Simulation summary

Task: estimate the r2SCAN+rVV10 result for MoTeSe [P6_3mc, #186].
Answer: electron mass (in the ab plane) 0.60 m_e and electron mass (along c) 0.57 m_e

Task: estimate the r2SCAN+U result for YbMnO4 [I41/amd].
Answer: sunlight absorbed by an opaque piece 82 %, daylight through a 10 nm film 81 %, width of hyperbolic range 0.00 eV and mean interband ε2 from 800 to 2500 nm 1.9

Task: estimate the r²SCAN result for Pd4CuInP [P4/mmm, #123].
Answer: electrons per atom (filled shells, In 5p) 2.2, band centre from the Fermi level (filled shells, In 5p) -4.03 eV, electrons per atom (filled shells, P 3p) 3.5 and band centre from the Fermi level (filled shells, P 3p) -5.50 eV

Q: What does r2SCAN+rVV10 give for Rb2CaCuCl5 [Cmc2_1, #36]?
A: The theoretical band gap is 2.68 eV.

Q: What does r²SCAN give for Sr3Au2Zn9 [Immm, #71]?
A: The formation energy is -0.33 eV per atom.

Q: What does r2SCAN+U give for Ce6NbO12 [R-3, #148]?
A: The volume is 15.3 Å³ per atom.

Q: What does r2SCAN+rVV10 give for Ag6TcCl12 [R-3, #148]?
A: The states at the Fermi level per eV per atom of its element (Ag 4d) is 0.34, the states at the Fermi level per eV per atom of its element (Tc 4d) is 0.20 and the states at the Fermi level per eV per atom of its element (Cl 3p) is 0.23.

Task: estimate the r2SCAN+U+rVV10 result for albertiniite (FeSO3·3H2O).
Answer: nearest neighbours (H–O) 0.97 Å, nearest neighbours (S–O) 1.52 Å and nearest neighbours (Fe–O) 2.05 Å

Q: What does r²SCAN give for YAuZn4 [Cmcm, #63]?
A: The permittivity at 633 nm (ε1) is -13 and the permittivity at 633 nm (ε2) is 14.

Task: estimate the r²SCAN result for Mn4Co3Ru [Pmmm, #47].
Answer: wavelength (dip in reflectance) 650 nm and reflectance (dip in reflectance) 45 %

Task: estimate the r²SCAN result for Ti4NbPt5 [P4/mmm, #123].
Answer: reflectance (450 nm) 50 %, reflectance (550 nm) 57 %, reflectance (633 nm) 61 % and reflectance (650 nm) 62 %

Task: estimate the r²SCAN result for V6CrMn2 [C2/m, #12].
Answer: mean Bader charge (V) 0.26 e, mean Bader charge (Cr) -0.16 e and mean Bader charge (Mn) -0.71 e